According to PBE0-D3(BJ)/SMD//B3LYP-D4 with 12 explicit outer waters, the reaction [Sr(H2PO4)(H2O)7]⁺(aq) ⇌ [Sr(HPO4)(H2O)7](aq) + H⁺(aq) (ligand, in any protonation state: phosphate) (remark: the same calculation in ωB97M-V/SMD missed its lab check; the method's mean absolute error on like measurements is 2.2 log units) has a negative base-10 logarithm of the acid dissociation constant at 25 °C of 4.7.

At the LC-ωPBE-D3(BJ)/SMD//B3LYP-D4 with no outer waters and a literature proton hydration energy level, the ionization equilibrium [Ge(OH)4] + H2O ⇌ H⁺ + [Ge(OH)5]⁻ in water (remark: the same calculation in ωB97M-V/SMD missed its lab check; the method's mean absolute error on like measurements is 4.1 log units) shows a negative base-10 logarithm of the acid dissociation constant at 25 °C of 13.8.

According to LC-ωPBE-D3(BJ)/SMD//B3LYP-D4 with no outer waters and a literature proton hydration energy, the reaction [RuO2(OH)(H2O)2]⁺(aq) ⇌ [RuO(OH)4](aq) + H⁺(aq) (remark: the same calculation in ωB97M-V/SMD missed its lab check; the method's mean absolute error on like measurements is 4.1 log units; a closed shell was kept, though an open one is lower) has a negative base-10 logarithm of the acid dissociation constant at 25 °C of -9.3.

According to ωB97M-V/C-PCM//B3LYP-D4 with no outer waters and a literature proton hydration energy, the aqueous equilibrium [NbOF(OH)2(H2O)2] ⇌ [NbOF(OH)3(H2O)]⁻ + H⁺ (remark: the same calculation in ωB97M-V/SMD missed its lab check) has a negative base-10 logarithm of the acid dissociation constant at 25 °C of 4.8.

According to ωB97M-V/SMD//B3LYP-D4 with 12 explicit outer waters, the aqueous equilibrium [Cu(C2H3O2)(H2O)] ⇌ [Cu(C2H3O2)(OH)]⁻ + H⁺ (ligand, in any protonation state: acetate) (remark: this method missed its lab check; the method's mean absolute error on like measurements is 1.6 log units) has a negative base-10 logarithm of the acid dissociation constant at 25 °C of 7.7 and a ΔG° of reaction at 25 °C of 43.8 kJ mol⁻¹.

According to LC-ωPBE-D3(BJ)/SMD//B3LYP-D4 with no outer waters and a literature proton hydration energy, the aqueous-phase deprotonation [LaF(H2O)8]²⁺ → [LaF(OH)(H2O)6]⁺ + H⁺ + H2O (remark: the same calculation in ωB97M-V/SMD missed its lab check; the method's mean absolute error on like measurements is 4.1 log units) has a negative base-10 logarithm of the acid dissociation constant at 25 °C of 14.5.

At the ωB97M-V/SMD//B3LYP-D4 with 12 explicit outer waters level, the aqueous equilibrium [PtCl2(H2O)2] ⇌ [PtCl2(OH)(H2O)]⁻ + H⁺ (remark: this method missed its lab check; the method's mean absolute error on like measurements is 1.6 log units) shows a negative base-10 logarithm of the acid dissociation constant at 25 °C of 4.9 and a ΔG° of reaction at 25 °C of 28.0 kJ mol⁻¹.

According to r2SCAN-D4/SMD//B3LYP-D4 with no outer waters and a literature proton hydration energy, the reaction [Co(C2H4NO2)(H2O)4]⁺(aq) ⇌ [Co(C2H4NO2)(OH)(H2O)3](aq) + H⁺(aq) (ligand, in any protonation state: glycinate) (remark: the same calculation in ωB97M-V/SMD missed its lab check; the method's mean absolute error on like measurements is 4.0 log units) has a negative base-10 logarithm of the acid dissociation constant at 25 °C of 11.0.

At the LC-ωPBE-D3(BJ)/SMD//B3LYP-D4 with no outer waters and a literature proton hydration energy level, the aqueous equilibrium [TiO(H3PO4)(H2O)4]²⁺ ⇌ [TiO(H2PO4)(H2O)4]⁺ + H⁺ (ligand, in any protonation state: phosphate) (remark: the same calculation in ωB97M-V/SMD missed its lab check; the method's mean absolute error on like measurements is 4.1 log units) shows a negative base-10 logarithm of the acid dissociation constant at 25 °C of -5.1.

At the r2SCAN-D4/SMD//B3LYP-D4 with no outer waters and a literature proton hydration energy level, the aqueous-phase deprotonation reaction [Au(OH)(H2O)3]²⁺ → [Au(OH)2(H2O)2]⁺ + H⁺ (remark: the same calculation in ωB97M-V/SMD missed its lab check; the method's mean absolute error on like measurements is 4.0 log units) shows a negative base-10 logarithm of the acid dissociation constant at 25 °C of -11.6.

At the ωB97M-V/C-PCM//B3LYP-D4 with no outer waters and a literature proton hydration energy level, the aqueous equilibrium [Zn(C2H5O7P2)(H2O)4]⁻ ⇌ [Zn(C2H4O7P2)(H2O)3]²⁻ + H2O + H⁺ (ligand, in any protonation state: 1-hydroxyethane-1,1-diphosphonate) (remark: the same calculation in ωB97M-V/SMD missed its lab check) shows a negative base-10 logarithm of the acid dissociation constant at 25 °C of 12.9.

According to PBE0-D3(BJ)/SMD//B3LYP-D4 with no outer waters and a literature proton hydration energy, the acid dissociation [MoO2Cl2(OH)(H2O)]⁻ ⇌ [MoO3Cl2(H2O)]²⁻ + H⁺ in aqueous solution (remark: the same calculation in ωB97M-V/SMD missed its lab check; the method's mean absolute error on like measurements is 4.1 log units) has a negative base-10 logarithm of the acid dissociation constant at 25 °C of 8.2.

According to DLPNO-CCSD(T)/CBS//B3LYP-D4 plus ωB97M-V/SMD solvation with no outer waters and a literature proton hydration energy, the acid dissociation [Te(OH)6] ⇌ [TeO(OH)5]⁻ + H⁺ in water (remark: the same calculation in ωB97M-V/SMD missed its lab check; the method's mean absolute error on like measurements is 4.4 log units) has a negative base-10 logarithm of the acid dissociation constant at 25 °C of 8.9.

According to DLPNO-CCSD(T)/CBS//B3LYP-D4 plus ωB97M-V/SMD solvation with no outer waters and a literature proton hydration energy, the aqueous equilibrium [MoOF4(HF)] ⇌ [MoOF5]⁻ + H⁺ (remark: the same calculation in ωB97M-V/SMD missed its lab check; the method's mean absolute error on like measurements is 4.4 log units) has a negative base-10 logarithm of the acid dissociation constant at 25 °C of -11.4.

According to LC-ωPBE-D3(BJ)/SMD//B3LYP-D4 with no outer waters and a literature proton hydration energy, the acid dissociation [Co(C3H3O4)(H2O)5]⁺(aq) ⇌ [Co(C3H2O4)(H2O)4](aq) + H2O + H⁺(aq) (ligand, in any protonation state: malonate) (remark: the same calculation in ωB97M-V/SMD missed its lab check; the method's mean absolute error on like measurements is 4.1 log units) has a negative base-10 logarithm of the acid dissociation constant at 25 °C of 3.4.

At the DLPNO-CCSD(T)/CBS//B3LYP-D4 plus ωB97M-V/SMD solvation with no outer waters and a literature proton hydration energy level, [Hf(OH)(H2O)7]3+ = [Hf(OH)2(H2O)6]2+ + H+ (aqueous) (remark: the same calculation in ωB97M-V/SMD missed its lab check; the method's mean absolute error on like measurements is 4.4 log units) shows a negative base-10 logarithm of the acid dissociation constant at 25 °C of -1.3.

According to LC-ωPBE-D3(BJ)/SMD//B3LYP-D4 with no outer waters and a literature proton hydration energy, the aqueous equilibrium [Cu(C6H5O7)(H2O)3]⁻ ⇌ [Cu(C6H5O7)(OH)(H2O)]²⁻ + H2O + H⁺ (ligand, in any protonation state: citrate) (remark: the same calculation in ωB97M-V/SMD missed its lab check; the method's mean absolute error on like measurements is 4.1 log units) has a negative base-10 logarithm of the acid dissociation constant at 25 °C of 9.4.

According to ωB97M-V/SMD//B3LYP-D4 with 12 explicit outer waters, the aqueous equilibrium [Ni(OH)3(H2O)3]⁻ ⇌ [Ni(OH)4(H2O)]²⁻ + H2O + H⁺ (remark: this method missed its lab check; the method's mean absolute error on like measurements is 1.6 log units) has a negative base-10 logarithm of the acid dissociation constant at 25 °C of 15.2 and a ΔG° of reaction at 25 °C of 86.9 kJ mol⁻¹.

According to r2SCAN-D4/SMD//B3LYP-D4 with 12 explicit outer waters, the aqueous-phase deprotonation reaction [VCl(H2O)5]²⁺ → [VCl(OH)(H2O)4]⁺ + H⁺ (remark: the same calculation in ωB97M-V/SMD missed its lab check; the method's mean absolute error on like measurements is 2.6 log units) has a negative base-10 logarithm of the acid dissociation constant at 25 °C of -1.5.

At the PBE0-D3(BJ)/SMD//B3LYP-D4 with no outer waters and a literature proton hydration energy level, the reaction [Co(H2PO4)(H2O)5]⁺(aq) ⇌ [Co(HPO4)(H2O)5](aq) + H⁺(aq) (ligand, in any protonation state: phosphate) (remark: the same calculation in ωB97M-V/SMD missed its lab check; the method's mean absolute error on like measurements is 4.1 log units; a structure keeps a stray imaginary mode) shows a negative base-10 logarithm of the acid dissociation constant at 25 °C of 5.4.

According to PBE0-D3(BJ)/SMD//B3LYP-D4 with no outer waters and a literature proton hydration energy, the aqueous equilibrium [Cr(NH3)(H2O)5]³⁺ ⇌ [Cr(NH3)(OH)(H2O)4]²⁺ + H⁺ (remark: the same calculation in ωB97M-V/SMD missed its lab check; the method's mean absolute error on like measurements is 4.1 log units) has a negative base-10 logarithm of the acid dissociation constant at 25 °C of -1.9.

At the r2SCAN-D4/SMD//B3LYP-D4 with 12 explicit outer waters level, the ionization equilibrium [Si(C2H3O2)(OH)3] + H2O ⇌ H⁺ + [Si(C2H3O2)(OH)4]⁻ in water (ligand, in any protonation state: acetate) (remark: the same calculation in ωB97M-V/SMD missed its lab check; the method's mean absolute error on like measurements is 2.6 log units) shows a negative base-10 logarithm of the acid dissociation constant at 25 °C of 6.8.

According to r2SCAN-D4/SMD//B3LYP-D4 with no outer waters and a literature proton hydration energy, the acid dissociation [MoO2(C2H4NO2)(OH)(H2O)] ⇌ [MoO3(C2H4NO2)(H2O)]⁻ + H⁺ in water (ligand, in any protonation state: glycinate) (remark: the same calculation in ωB97M-V/SMD missed its lab check; the method's mean absolute error on like measurements is 4.0 log units) has a negative base-10 logarithm of the acid dissociation constant at 25 °C of 3.2.

According to LC-ωPBE-D3(BJ)/SMD//B3LYP-D4 with no outer waters and a literature proton hydration energy, the aqueous equilibrium [Ni(C6H5O7)(H2O)3]⁻ ⇌ [Ni(C6H5O7)(OH)(H2O)2]²⁻ + H⁺ (ligand, in any protonation state: citrate) (remark: the same calculation in ωB97M-V/SMD missed its lab check; the method's mean absolute error on like measurements is 4.1 log units) has a negative base-10 logarithm of the acid dissociation constant at 25 °C of 16.0.

At the ωB97M-V/SMD//B3LYP-D4 with 12 explicit outer waters level, the acid dissociation [Sb(C2H4NO2)(OH)2(H2O)] ⇌ [Sb(C2H4NO2)(OH)3]⁻ + H⁺ in water (ligand, in any protonation state: glycinate) (remark: this method missed its lab check; the method's mean absolute error on like measurements is 1.6 log units; a species may have a lower form) shows a negative base-10 logarithm of the acid dissociation constant at 25 °C of 7.9 and a ΔG° of reaction at 25 °C of 45.2 kJ mol⁻¹.

At the DLPNO-CCSD(T)/CBS//B3LYP-D4 plus ωB97M-V/SMD solvation with no outer waters and a literature proton hydration energy level, the aqueous hydrolysis step [Si(C2O4)(OH)3]⁻ + H2O → [Si(C2O4)(OH)4]²⁻ + H⁺ (ligand, in any protonation state: oxalate) (remark: the same calculation in ωB97M-V/SMD missed its lab check; the method's mean absolute error on like measurements is 4.4 log units) shows a negative base-10 logarithm of the acid dissociation constant at 25 °C of 15.9.

According to r2SCAN-D4/SMD//B3LYP-D4 with 12 explicit outer waters, the aqueous-phase deprotonation reaction [Ga(C2H7O7P2)(H2O)4]²⁺ → [Ga(C2H6O7P2)(H2O)4]⁺ + H⁺ (ligand, in any protonation state: 1-hydroxyethane-1,1-diphosphonate) (remark: the same calculation in ωB97M-V/SMD missed its lab check; the method's mean absolute error on like measurements is 2.6 log units) has a negative base-10 logarithm of the acid dissociation constant at 25 °C of -2.7.

According to r2SCAN-D4/SMD//B3LYP-D4 with no outer waters and a literature proton hydration energy, the acid dissociation [VO2(OH)2]⁻ ⇌ [VO3(OH)]²⁻ + H⁺ in aqueous solution (remark: the same calculation in ωB97M-V/SMD missed its lab check; the method's mean absolute error on like measurements is 4.0 log units) has a negative base-10 logarithm of the acid dissociation constant at 25 °C of 15.2.

At the PBE0-D3(BJ)/SMD//B3LYP-D4 with no outer waters and a literature proton hydration energy level, the aqueous-phase deprotonation reaction [CeCl(H2O)7]²⁺ → [CeCl(OH)(H2O)6]⁺ + H⁺ (remark: the same calculation in ωB97M-V/SMD missed its lab check; the method's mean absolute error on like measurements is 4.1 log units) shows a negative base-10 logarithm of the acid dissociation constant at 25 °C of 9.2.

According to DLPNO-CCSD(T)/CBS//B3LYP-D4 plus ωB97M-V/SMD solvation with no outer waters and a literature proton hydration energy, the ionization equilibrium [SbCl(OH)2] + H2O ⇌ H⁺ + [SbCl(OH)3]⁻ in water (remark: the same calculation in ωB97M-V/SMD missed its lab check; the method's mean absolute error on like measurements is 4.4 log units) has a negative base-10 logarithm of the acid dissociation constant at 25 °C of 6.9.

At the PBE0-D3(BJ)/SMD//B3LYP-D4 with no outer waters and a literature proton hydration energy level, the aqueous-phase deprotonation reaction C7H6NO4⁺ → C7H5NO4 + H⁺ (ligand, in any protonation state: dipicolinate) (remark: the same calculation in ωB97M-V/SMD missed its lab check; the method's mean absolute error on like measurements is 3.8 log units) shows a negative base-10 logarithm of the acid dissociation constant at 25 °C of -2.6.

At the r2SCAN-D4/SMD//B3LYP-D4 with no outer waters and a literature proton hydration energy level, the reaction [Ir(OH)3(H2O)3]⁺(aq) ⇌ [Ir(OH)4(H2O)2](aq) + H⁺(aq) (remark: the same calculation in ωB97M-V/SMD missed its lab check; the method's mean absolute error on like measurements is 4.0 log units) shows a negative base-10 logarithm of the acid dissociation constant at 25 °C of 0.3.